First-principles data

formula  case  method  energy of the highest occupied molecular orbital [eV]  lowest unoccupied MO energy (orbital may be spatially diffuse) [eV]  continuum solvation energy [kJ mol⁻¹]  dipole moment relative to the centre of mass [D]
monoanion [AgCl(OH)]⁻ in water solution  linear, singlet  ωB97M-V/SMD//B3LYP-D4 with no outer waters  -9.192  0.735  -244.4  1.81
[TiOF4]²⁻ anion in water  distorted square pyramidal, singlet  ωB97M-V/SMD//B3LYP-D4 with no outer waters  -10.432  0.978  -882.7  2.40
[Zn(C6H4O2)2]²⁻ anion in water  distorted tetrahedral, singlet, ligand bound by 4 phenolic O; ligand, in any protonation state: catecholate  ωB97M-V/SMD//B3LYP-D4 with no outer waters  -7.042  1.005  -694.6  0.04
aqueous [Fe(NH3)2(OH)(H2O)3]²⁺  octahedral, sextet  ωB97M-V/SMD//B3LYP-D4 with no outer waters  -10.991  -1.208  -902.0  6.71
aqueous [In(C6H4O2)(H2O)4]⁺  octahedral, singlet, ligand bound by 2 phenolic O; ligand, in any protonation state: catecholate  ωB97M-V/SMD//B3LYP-D4 with no outer waters  -7.536  0.086  -461.4  21.34
[RuO3(OH)2]²⁻ anion in water  trigonal bipyramidal, triplet  ωB97M-V/SMD//B3LYP-D4 with no outer waters  -8.735  -0.269  -935.0  3.68
aqueous [Ni(C4H5O6)(H2O)4]⁺  octahedral, triplet, ligand bound by 1 alcohol OH and 1 carboxyl O, protonated at alcohol O, carboxyl O and coordinated alcohol O; ligand, in any protonation state: L-tartrate  ωB97M-V/SMD//B3LYP-D4 with no outer waters  -10.480  0.463  -436.5  21.90
monoanion [GaCl4]⁻ in water solution  tetrahedral, singlet  ωB97M-V/SMD//B3LYP-D4 with no outer waters  -10.611  0.405  -173.4  0.01